Computed values

Cu2ZnSnS4 [Pmn21], Nb substituting for Sn, 1 in 4 by HSE (remark: doubtful: it includes the strain energy of another functional's geometry) → substitutional energy -0.85 eV
hcp Fe, Cr on a lattice site, 1 out of 36 by GGA-PBEsol (remark: doubtful) → unit cell dimension a 2.431 angstrom, length of lattice vector c 3.854 angstrom, average of the 12 shortest interatomic distances from the doping site 2.417 angstrom, relative change in volume per atom 0.526 %
ordered Ga0.75Al0.25P0.25Sb0.75, (11-20) thin film, thickness ≈ 8 Å, indices referred to the ordered cell, Bi substituted for the outermost Sb by BEEF-vdW → electron affinity 3.87 eV
Ti3Ir2NiInAl2 [Amm2] by HSE12s → calculated bandgap energy 0.00 eV
SrAgIn2 intermetallic [R-3m], (11-20) slab, thickness t = 4.7 Å by optPBE-vdW → surface energy 0.65 J/m2
MnAsS4 [C2/m] by r2SCAN+rVV10 → magnetization M 0.38 μB per atom
monoclinic TaTe2 [C2/m], La atom occupying a Ta lattice site (site 1 of 2), 1 out of 9 by HSE06+D3(BJ) → D(E) averaged from about 0.4 eV below to about 0.4 eV above E_F 0.384 states/eV per atom
strontium copper chromium arsenide (SrCuCrAs2) [I-4m2], (1 0 0) slab, thickness t = 8.0 Å by r²SCAN → surface energy 0.77 J/m2
TaNb2Ag6 [R-3m] by GGA-PBEsol → formation energy per atom 0.21 eV per atom
silver gold indium antimonide (AgAu2InSb2) [P-4m2], neutral missing Sb atom (site 2 of 2), 24-atom host supercell by r²SCAN → D(E) averaged from about 0.4 eV below to about 0.4 eV above E_F 0.348 states/eV per atom
Sr2Bi2O2Te3(0 1 0) [C2/m], thickness t = 4.2 Å by r²SCAN → avg. NN distance r_NN 2.414 angstrom, film thickness measured between the outermost atomic centers 2.362 angstrom, shortest nearest-neighbor distance 2.091 angstrom
barium strontium titanium oxide (Ba5SrTiO8) [Immm] by rigid-ion Morse (force field) → Voigt–Reuss–Hill shear modulus 35.15 GPa, Hill Young's modulus E_H 88.58 GPa, highest Γ-point phonon frequency of the simulation cell 578.2 1/cm, Poisson's ratio (Hill) 0.260, longitudinal sound velocity v_l (polycrystalline) 4.534 km/s, polycrystalline shear wave velocity 2.583 km/s
PtAu8 intermetallic [I4/mmm], (0 0 1) slab, thickness t = 4.1 Å by MACE-MPA-0 (machine-learned potential) → surface energy 0.99 J/m2
LaYO2Te [I4mm], (100) surface, 8.0 Å film by r2SCAN+rVV10 → electron affinity 1.27 eV
Ba4SbTe2Cl [I4/mmm], Br substituting for Cl, 1 in 5 by LDA → calculated widest DOS gap near the Fermi level E_F 0.552 eV, calculated HOMO-LUMO energy gap ΔE_HL 0.552 eV
WHfTe2S2 [Cm] by HSE (remark: doubtful: it includes the strain energy of another functional's geometry) → ΔH_mix relative to WHfTe4 (Cm) and WHfS4 (Cm) -14.52 meV per atom